Simulation summary

## yttrium thorium oxide YTh3O8 (No. 12)
r2SCAN meta-GGA results
shortest Y–O bond length: 2.32 Å
shortest Th–O bond length: 2.40 Å

## KAg3Mn(CN)6 (No. 149)
r2SCAN meta-GGA results
shortest C–N bond length: 1.16 Å
shortest Ag–C bond length: 2.04 Å
shortest Mn–N bond length: 2.21 Å
shortest K–N bond length: 2.87 Å

## Cu(O2)F (No. 31)
r2SCAN meta-GGA results
nearest-neighbour O–O distance: 1.30 Å
shortest Cu–O bond length: 1.91 Å
shortest Cu–F bond length: 1.96 Å

## thallium neodymium erbium sulfide Tl3NdEr2S6 (No. 12)
r²SCAN+rVV10 results
shortest Er–S bond length: 2.72 Å
shortest Nd–S bond length: 2.82 Å
shortest Tl–S bond length: 3.16 Å

## lithium neptunium oxide Li3NpO4 (No. 139)
r²SCAN+U results
shortest Np–O bond length: 1.97 Å
shortest Li–O bond length: 2.07 Å

## CeAsS (No. 62)
r2SCAN meta-GGA results
nearest-neighbour As–As distance: 2.56 Å
shortest Ce–S bond length: 2.89 Å

## SrRhZnSi2 (I-4m2)
r2SCAN meta-GGA results
shortest Rh–Si bond length: 2.47 Å
shortest Zn–Si bond length: 2.47 Å
shortest Sr–Si bond length: 3.22 Å

## palladium platinum germanide PdPt3Ge4 (No. 6)
r2SCAN meta-GGA results
shortest Pt–Ge bond length: 2.48 Å
shortest Pd–Ge bond length: 2.49 Å